Simulation summary

| Crystal | Space group | System | Theory | Remark | Minimum phosphorus–boron separation r$_{min}$ [Å] | Spring constant for stretching between phosphorus and the closest boron atom [eV/Å²] | P-As bond length (2 nearest As atoms) [Å] | Force constant k of the P–As stretch (2 nearest As atoms) [eV/Å²] | 2nd to 3rd shortest P–B interatomic distance [Å] | P–B stretching force constant for the 2nd to 3rd nearest B atoms [eV/Å²] |
|---|---|---|---|---|---|---|---|---|---|---|
| cubic BAs | F-43m | interstitial P, charge +1 | PBEsol | from a small supercell, whose images affect the defect strongly | 1.79 | 21.8 | 2.23 | 11.3 | 2.52 | 1.6 |